Computed values

With r2SCAN meta-GGA, we obtain for Nb_Zr in O2Zr in Pca2_1, no. 29 a nearest-neighbour Nb–O distance, charge state -4 of 2.11 Å, a Δr(Nb) from the lattice site, q = -4 of 0.60 Å, a nearest-neighbour Nb–O distance, charge state -5 of 2.10 Å and a Δr(Nb) from the lattice site, q = -5 of 0.64 Å.

Calculations on Nb_Li in ferroelectric LiO3Ta in R3c, no. 161 with r2SCAN meta-GGA yield a nearest-neighbour Nb–O distance, charge state -2 of 2.21 Å and a Δr(Nb) from the lattice site, q = -2 of 0.40 Å.

Calculations on Nb_Mg in MgO2Zn in Pmc2_1, no. 26 (atomically ordered alloy) with r2SCAN meta-GGA yield a nearest-neighbour Nb–O distance, charge state +2 of 1.92 Å, a Δr(Nb) from the lattice site, q = +2 of 0.19 Å, a nearest-neighbour Nb–O distance, charge state +1 of 1.93 Å and a Δr(Nb) from the lattice site, q = +1 of 0.27 Å.

With r2SCAN meta-GGA, we obtain for Nb_Y in trigonal FOY (remark: this charge state isn't settled) a nearest-neighbour Nb–O distance, charge state -2 of 2.05 Å, a Δr(Nb) from the lattice site, q = -2 of 0.87 Å, a nearest-neighbour Nb–O distance, charge state -3 of 2.03 Å and a Δr(Nb) from the lattice site, q = -3 of 0.67 Å.